compound, symmetry, case, functional, remark, polycrystalline longitudinal elastic wave velocity vl [km/s], polycrystalline transverse sound velocity [km/s], Debye characteristic temperature from elastic data [K]
Ni3Pd3Co2, "Pmmm, #47", -, DFT-r2SCAN, -, 5.348, 2.701, 388.2
AgPdY2, "Fm-3m, #225", with the lattice vectors of Sc2PdAg, PET-OMat-S (machine-learned potential), -, 4.896, 2.004, 252.2
CdFeMn, "Pnma, #62", -, DFT-r2SCAN, -, 4.343, 2.214, 294.1
pyrite-type PbO2, "Pa-3, #205", -, DFT (LDA), -, 4.794, 2.443, 346.6
PbPdTi, "F-43m, #216", -, EAM (force field), -, 3.517, 1.067, 126.0
Ga2Al2InSb5, "Cm, #8", "ordered, space group Cm", PET-OMat-S (machine-learned potential), -, 3.973, 2.268, 238.0
AgFe4Hf, "F-43m, #216", -, PET-OMat-S (machine-learned potential), -, 4.614, 2.796, 384.3
NbS, "I41md, #109", -, DFT (LDA), -, 7.137, 3.943, 530.7
MoSi, P213, -, MACE-MPA-0 (machine-learned potential), -, 6.756, 3.438, 469.5
W5NbTa2, "Amm2, #38", -, DFT-PBEsol, -, 4.975, 2.589, 340.4
Pd2Mn, "Cmcm, #63", -, DFT-PBEsol, not the ground state, 4.645, 2.031, 280.4
RhFeNb6, "Pm-3, #200", -, PET-OMat-S (machine-learned potential), -, 5.890, 3.057, 396.3